Simulation summary

Within DFT (r2SCAN), an O atom (bonded to 1 Ga and 2 Zn; 2.42 Å from the defect) at interstitial H (charge -1; as H on metal; nearest metals In at 1.8 Å, Zn at 1.9 Å, Zn at 1.9 Å, Zn at 2.3 Å and Ga at 3.2 Å) in amorphous mixed oxide of indium, gallium and zinc in the atomic proportions 2:1:1 (remark: such values missed their lab check; a learned potential made the glass; usually not the lowest form at this charge) is found to have a C_Q (e²qQ/h) of ¹⁷O of 4.44 MHz and a η (EFG) of 0.56.